formula	symmetry	case	method	volume [Å³/atom]
monoclinic BCuS₂	P2₁, no. 4	+0.75% uniaxial deformation along [001]	r2SCAN	15.8